Calculated properties

orthorhombic B2 Fe6 Ge1 (Immm, orthorhombic), (100) slab by DFT (r2SCAN) => surface formation energy 2.06 J m⁻²
CrTcOF5·4H2O (P21), (010) surface by r2SCAN+U+rVV10 => surface formation energy 0.50 J m⁻²
tetragonal Mg-Co-Ga compound MgCoGa (P4_122, tetragonal), (101) slab by DFT (r2SCAN) => surface formation energy 1.36 J m⁻²
Sr3Ti2O6 (I4/mmm), (103) surface by DFT (r2SCAN) => surface formation energy 1.06 J m⁻²